Relaxed structures from a DFT study of the ligand transfer Cl* + CF3COOH → CF3COO* + HCl, which hands CF3COO to a top Mg atom (originally bonded to 5 Cl) on MgCl2(10-14)

They can include metastable forms and reference structures, such as a clean host or a free molecule. Learned potentials proposed many of the starting structures, and made any amorphous part.

A slab (C2Cl48F3HMg24O2), relaxed in r2SCAN+rVV10 with the first 18 atoms held:
80
Lattice="13.0282 0 0 -5.1109 11.9838 0 0 0 25" pbc="T T F"
Cl 9.892 1.832 6.002
Cl 6.869 3.83 6.003
Cl 3.846 5.826 6.003
Cl 0.823 7.823 6.002
Cl -2.2 9.82 6
Cl 7.805 11.818 6
Cl 5.068 1.102 6.438
Cl 2.045 3.099 6.439
Cl -0.978 5.096 6.438
Cl 9.027 7.093 6.437
Cl 6.004 9.091 6.437
Cl 2.981 11.088 6.438
Mg 7.574 1.609 6.532
Mg 4.551 3.606 6.533
Mg 1.528 5.603 6.533
Mg -1.496 7.6 6.531
Mg 8.51 9.597 6.531
Mg 5.486 11.595 6.531
Mg 4.964 0.939 8.917
Mg 1.929 2.931 8.921
Mg -1.091 4.928 8.929
Mg 8.916 6.921 8.92
Mg 5.894 8.927 8.915
Mg 2.873 10.925 8.918
Cl 2.511 0.512 8.963
Cl 7.436 1.392 8.959
Cl -0.525 2.508 8.99
Cl 4.404 3.387 8.958
Cl 9.492 4.499 8.991
Cl 1.38 5.382 8.959
Cl 6.463 6.505 8.964
Cl -1.641 7.379 8.958
Cl 3.442 8.502 8.964
Cl 8.366 9.378 8.955
Cl 0.421 10.499 8.967
Cl 5.343 11.381 8.959
Cl 4.902 0.84 11.432
Cl 1.873 2.835 11.44
Cl 6.945 3.969 11.428
Cl 3.921 5.958 11.435
Cl 8.849 6.839 11.435
Cl 0.905 7.951 11.438
Cl 5.828 8.83 11.432
Cl -2.109 9.945 11.441
Cl 2.809 10.823 11.433
Cl 7.906 11.942 11.423
Mg 2.458 0.418 11.472
Mg -0.588 2.415 11.516
Mg 9.424 4.408 11.516
Cl -1.146 4.84 11.457
Mg 6.398 6.409 11.48
Mg 3.376 8.406 11.478
Mg 0.362 10.404 11.483
Cl 9.992 1.978 11.58
Mg 6.788 3.728 13.844
Mg 7.79 11.718 13.826
Mg 3.773 5.723 13.856
Mg 0.751 7.717 13.856
Mg -2.251 9.719 13.863
Cl 2.362 0.235 13.958
Cl -0.621 2.193 14.015
Cl 9.256 4.32 13.994
Cl 6.261 6.244 13.963
Cl 3.255 8.232 13.97
Cl 0.249 10.221 13.972
Mg 9.861 1.854 14.103
Cl 5.406 11.412 14.191
Cl 7.466 1.484 14.261
Cl 4.473 3.505 14.391
Cl 1.454 5.499 14.385
Cl -1.566 7.495 14.387
Cl 8.456 9.512 14.425
H 4.835 11.588 16.127
O 9.955 1.978 16.162
C 9.754 1.213 17.088
O 4.623 11.901 17.053
C 9.453 1.755 18.502
F 9.658 3.063 18.554
F 8.173 1.505 18.801
F 10.227 1.156 19.41

A slab (C2Cl48F3HMg24O2), relaxed in r2SCAN+rVV10 with the first 18 atoms held:
80
Lattice="13.0282 0 0 -5.1109 11.9838 0 0 0 25" pbc="T T F"
Cl 9.892 1.832 6.002
Cl 6.869 3.83 6.003
Cl 3.846 5.826 6.003
Cl 0.823 7.823 6.002
Cl -2.2 9.82 6
Cl 7.805 11.818 6
Cl 5.068 1.102 6.438
Cl 2.045 3.099 6.439
Cl -0.978 5.096 6.438
Cl 9.027 7.093 6.437
Cl 6.004 9.091 6.437
Cl 2.981 11.088 6.438
Mg 7.574 1.609 6.532
Mg 4.551 3.606 6.533
Mg 1.528 5.603 6.533
Mg -1.496 7.6 6.531
Mg 8.51 9.597 6.531
Mg 5.486 11.595 6.531
Mg 4.963 0.938 8.92
Mg 1.93 2.925 8.918
Mg -1.086 4.927 8.92
Mg 8.912 6.924 8.914
Mg 5.895 8.931 8.92
Mg 2.875 10.929 8.923
Cl 2.513 0.506 8.966
Cl 7.437 1.395 8.961
Cl -0.529 2.504 8.986
Cl 4.408 3.387 8.957
Cl 9.489 4.494 8.973
Cl 1.383 5.381 8.956
Cl 6.459 6.505 8.968
Cl -1.643 7.378 8.955
Cl 3.443 8.507 8.971
Cl 8.365 9.379 8.955
Cl 0.424 10.5 8.97
Cl 5.344 11.385 8.961
Cl 4.901 0.839 11.439
Cl 1.882 2.836 11.422
Cl -1.144 4.845 11.436
Cl 3.922 5.963 11.441
Cl 8.849 6.839 11.419
Cl 0.908 7.951 11.449
Cl 5.831 8.834 11.438
Cl -2.104 9.94 11.441
Cl 2.808 10.831 11.443
Cl 7.904 11.941 11.44
Mg 2.45 0.416 11.484
Mg -0.587 2.409 11.505
Cl 6.953 3.967 11.455
Mg 9.433 4.404 11.474
Mg 6.398 6.416 11.485
Mg 3.38 8.416 11.488
Mg 0.363 10.404 11.486
Cl 9.985 1.989 11.649
Mg 6.753 3.761 13.869
Mg 3.753 5.738 13.86
Mg 0.766 7.736 13.872
Mg -2.259 9.717 13.862
Mg 7.768 11.718 13.861
Cl 2.36 0.223 13.972
Cl -0.535 2.259 13.968
Cl 9.276 4.424 13.96
Cl 6.252 6.248 13.98
Cl 3.259 8.234 13.977
Cl 0.242 10.219 13.979
Mg 9.914 1.824 14.212
Cl 4.436 3.511 14.368
Cl 1.437 5.511 14.409
Cl -1.557 7.486 14.417
Cl 8.457 9.481 14.377
Cl 5.469 11.507 14.389
Cl 7.525 1.608 14.462
H 10.749 4.659 15.552
O 10.35 2.369 16.161
O -1.871 4.466 16.429
C 10.931 3.236 16.784
C 11.51 2.949 18.187
F -0.236 3.313 18.239
F 11.415 1.657 18.469
F 10.828 3.646 19.104

A slab (C2Cl48F3HMg24O2), relaxed in r2SCAN+rVV10 with the first 18 atoms held:
80
Lattice="13.0282 0 0 -5.1109 11.9838 0 0 0 25" pbc="T T F"
Cl 9.892 1.832 6.002
Cl 6.869 3.83 6.003
Cl 3.846 5.826 6.003
Cl 0.823 7.823 6.002
Cl -2.2 9.82 6
Cl 7.805 11.818 6
Cl 5.068 1.102 6.438
Cl 2.045 3.099 6.439
Cl -0.978 5.096 6.438
Cl 9.027 7.093 6.437
Cl 6.004 9.091 6.437
Cl 2.981 11.088 6.438
Mg 7.574 1.609 6.532
Mg 4.551 3.606 6.533
Mg 1.528 5.603 6.533
Mg -1.496 7.6 6.531
Mg 8.51 9.597 6.531
Mg 5.486 11.595 6.531
Mg 4.963 0.938 8.923
Mg 1.928 2.922 8.921
Mg -1.086 4.924 8.921
Mg 8.911 6.925 8.908
Mg 5.896 8.934 8.918
Mg 2.876 10.93 8.924
Cl 2.513 0.497 8.981
Cl 7.436 1.394 8.962
Cl -0.527 2.497 8.994
Cl 4.404 3.384 8.957
Cl 9.488 4.489 8.956
Cl 1.383 5.379 8.957
Cl 6.453 6.51 8.959
Cl -1.641 7.379 8.954
Cl 3.44 8.508 8.977
Cl 8.368 9.385 8.953
Cl 0.423 10.496 8.981
Cl 5.345 11.387 8.961
Cl 4.904 0.84 11.443
Cl 1.887 2.836 11.425
Cl 6.928 3.971 11.437
Mg 9.419 4.387 11.447
Cl -1.15 4.848 11.427
Cl 8.849 6.844 11.395
Cl 5.838 8.842 11.433
Cl 2.814 10.836 11.444
Mg 2.452 0.416 11.498
Mg -0.584 2.408 11.519
Cl 3.919 5.974 11.459
Mg 6.403 6.418 11.477
Cl 0.909 7.954 11.493
Mg 3.392 8.424 11.491
Cl -2.094 9.93 11.499
Mg 0.372 10.412 11.493
Cl 7.914 11.931 11.488
Cl 10.001 1.98 11.683
Mg 6.814 3.786 13.87
Cl 9.249 4.491 13.885
Mg 3.803 5.761 13.882
Mg 0.833 7.786 13.918
Mg -2.221 9.768 13.928
Mg 7.802 11.766 13.923
Cl 2.397 0.261 13.998
Cl -0.503 2.289 13.974
Cl 6.275 6.289 13.972
Cl 3.303 8.279 13.985
Cl 0.275 10.254 13.997
Mg 9.992 1.903 14.287
Cl 4.494 3.538 14.398
Cl 7.597 1.636 14.48
Cl 1.491 5.563 14.48
Cl 8.503 9.52 14.451
Cl -1.474 7.545 14.621
Cl 5.53 11.588 14.575
O -1.497 4.561 16.084
H -1.59 5.533 16.125
O 10.249 2.756 16.209
C 10.445 3.932 16.437
F 8.167 4.379 16.947
F 9.545 6.053 17.046
C 9.406 4.738 17.258
F 9.609 4.497 18.557

A slab (C2Cl47F3Mg24O2), relaxed in r2SCAN+rVV10 with the first 18 atoms held:
78
Lattice="13.0282 0 0 -5.1109 11.9838 0 0 0 25" pbc="T T F"
Cl 9.892 1.832 6.002
Cl 6.869 3.83 6.003
Cl 3.846 5.826 6.003
Cl 0.823 7.823 6.002
Cl -2.2 9.82 6
Cl 7.805 11.818 6
Cl 5.068 1.102 6.438
Cl 2.045 3.099 6.439
Cl -0.978 5.096 6.438
Cl 9.027 7.093 6.437
Cl 6.004 9.091 6.437
Cl 2.981 11.088 6.438
Mg 7.574 1.609 6.532
Mg 4.551 3.606 6.533
Mg 1.528 5.603 6.533
Mg -1.496 7.6 6.531
Mg 8.51 9.597 6.531
Mg 5.486 11.595 6.531
Mg 4.956 0.937 8.918
Mg 1.924 2.92 8.928
Mg -1.095 4.915 8.927
Mg 8.919 6.926 8.917
Cl 3.448 8.509 8.949
Mg 5.9 8.937 8.912
Mg 2.88 10.933 8.913
Cl 2.498 0.504 8.982
Cl 7.435 1.397 8.958
Cl -0.531 2.487 9.007
Cl 4.398 3.384 8.958
Cl 9.486 4.495 8.982
Cl 1.374 5.37 8.961
Cl 6.465 6.518 8.959
Cl -1.639 7.373 8.956
Cl 8.37 9.386 8.957
Cl 0.433 10.503 8.959
Cl 5.351 11.39 8.959
Cl 4.906 0.847 11.426
Cl 6.946 3.997 11.415
Cl -1.163 4.825 11.45
Cl 3.929 5.962 11.425
Cl 8.857 6.846 11.425
Cl 0.917 7.952 11.425
Cl 5.823 8.846 11.427
Cl -2.075 9.955 11.415
Cl 2.826 10.826 11.427
Mg 2.456 0.41 11.504
Mg -0.595 2.39 11.531
Cl 1.868 2.822 11.45
Mg 9.416 4.421 11.503
Mg 6.403 6.433 11.473
Mg 3.375 8.399 11.456
Mg 0.379 10.413 11.473
Cl 9.955 1.963 11.593
Cl 7.9 11.925 11.589
Mg 6.733 3.776 13.829
Mg -2.195 9.673 13.829
Mg 3.773 5.751 13.852
Mg 0.785 7.726 13.852
Cl 2.481 0.226 14.023
Cl -0.699 2.229 13.981
Cl 9.237 4.379 14.023
Cl 6.257 6.268 13.956
Cl 3.279 8.253 13.953
Cl 0.284 10.214 13.956
Mg 9.761 1.993 14.076
Mg 7.995 11.748 14.071
Cl 7.406 1.542 14.155
Cl 8.516 9.41 14.157
Cl 4.436 3.532 14.382
Cl 1.466 5.507 14.367
Cl -1.516 7.465 14.384
O 10.063 0.86 15.631
O 6.799 11.574 15.594
C 10.911 0.103 16.136
C 5.588 11.684 17.618
F 5.24 10.39 17.678
F 9.743 0.419 18.2
F 6.721 11.845 18.311

A slab (C2Cl48F3HMg24O2), relaxed in r2SCAN+rVV10 with the first 18 atoms held:
80
Lattice="13.0282 0 0 -5.1109 11.9838 0 0 0 25" pbc="T T F"
Cl 9.892 1.832 6.002
Cl 6.869 3.83 6.003
Cl 3.846 5.826 6.003
Cl 0.823 7.823 6.002
Cl -2.2 9.82 6
Cl 7.805 11.818 6
Cl 5.068 1.102 6.438
Cl 2.045 3.099 6.439
Cl -0.978 5.096 6.438
Cl 9.027 7.093 6.437
Cl 6.004 9.091 6.437
Cl 2.981 11.088 6.438
Mg 7.574 1.609 6.532
Mg 4.551 3.606 6.533
Mg 1.528 5.603 6.533
Mg -1.496 7.6 6.531
Mg 8.51 9.597 6.531
Mg 5.486 11.595 6.531
Mg 4.963 0.938 8.921
Mg 1.931 2.926 8.92
Mg -1.086 4.927 8.921
Mg 8.913 6.924 8.915
Mg 5.895 8.931 8.92
Mg 2.875 10.929 8.924
Cl 2.513 0.506 8.968
Cl 7.437 1.395 8.961
Cl -0.529 2.505 8.986
Cl 4.407 3.387 8.957
Cl 9.489 4.494 8.972
Cl 1.383 5.381 8.957
Cl 6.46 6.506 8.968
Cl -1.643 7.378 8.956
Cl 3.443 8.507 8.972
Cl 8.365 9.379 8.954
Cl 0.425 10.5 8.971
Cl 5.344 11.385 8.96
Cl 4.901 0.839 11.439
Cl 1.881 2.836 11.425
Cl -1.145 4.845 11.438
Cl 3.923 5.963 11.442
Cl 8.849 6.838 11.421
Cl 5.831 8.834 11.439
Cl -2.104 9.94 11.444
Cl 2.809 10.831 11.443
Cl 7.905 11.941 11.441
Mg 2.45 0.416 11.486
Mg -0.587 2.408 11.506
Cl 6.952 3.967 11.453
Mg 9.432 4.402 11.475
Mg 6.399 6.416 11.485
Cl 0.908 7.951 11.451
Mg 3.38 8.416 11.489
Mg 0.363 10.404 11.487
Cl 9.985 1.987 11.644
Mg 6.754 3.758 13.866
Mg 3.754 5.736 13.861
Mg 0.766 7.737 13.873
Mg -2.257 9.717 13.864
Mg 7.768 11.715 13.862
Cl 2.359 0.224 13.973
Cl -0.541 2.257 13.971
Cl 9.278 4.418 13.96
Cl 6.253 6.247 13.979
Cl 3.259 8.235 13.978
Cl 0.243 10.22 13.98
Mg 9.908 1.816 14.205
Cl 7.52 1.601 14.448
Cl 4.438 3.51 14.371
Cl 1.438 5.511 14.412
Cl -1.554 7.487 14.425
Cl 8.46 9.48 14.38
Cl 5.468 11.5 14.382
H 10.795 4.63 15.538
O 10.327 2.357 16.158
O -1.857 4.439 16.428
C 10.908 3.218 16.789
F -0.214 2.85 18.106
C 11.48 2.916 18.192
F 11.02 1.756 18.639
F 11.154 3.878 19.056
